Simulation summary

According to PBE+D3, a two-dimensional (2D) nanosheet of ZnSnBr6 [R3] (2-layer stack) has a calculated band gap of 1.70 eV.
At the DFT-PBEsol level, a (100)-oriented In3P2Sb surface [I-4m2] (4.3-Å-thick slab) shows a calculated band gap of 1.01 eV.